Simulation summary

subsurface interstitial H under the ferromagnetic Co(0001) surface, adsorbate density 10.5 H nm⁻² (5/cell), lowest-energy subsurface position of the weakest-bound atom for depths down to 2.15 Å, remaining adsorbates on the surface / RPBE on rescaled rev-vdW-DF2 geometries (remark: the same calculation in rev-vdW-DF2 missed its lab check on pure metals) / ΔE relative to on-surface H 0.58 eV
subsurface H interstitial in Mo(111), 5 H* per cell, areal density 9.7 nm⁻², weakest-binding one moved to its minimum-energy site 2.15–4.3 Å under the surface, other H* staying adsorbed / RPBE on rescaled rev-vdW-DF2 geometries (remark: the same calculation in rev-vdW-DF2 missed its lab check on pure metals) / ΔE relative to on-surface H 0.92 eV
subsurface H interstitial in Al-terminated γ-TiAl(110), indices of the four-atom cell, the most weakly bound atom of an adsorbed layer of 10.2 H atoms/nm² (7 per cell), with the others left on the surface, most stable site up to 2.15 Å deep / RPBE on rescaled rev-vdW-DF2 geometries (remark: the same calculation in rev-vdW-DF2 missed its lab check on pure metals) / ΔE relative to on-surface H 0.38 eV
interstitial H in the subsurface of Si-terminated Mo3Si(110), adsorbate density 10.3 H nm⁻² (7/cell), lowest-energy subsurface position of the weakest-bound atom for depths down to 2.15 Å, remaining adsorbates on the surface / r2SCAN+rVV10 on rescaled rev-vdW-DF2 geometries (remark: the same calculation in rev-vdW-DF2 missed its lab check on pure metals) / ΔE relative to on-surface H 0.69 eV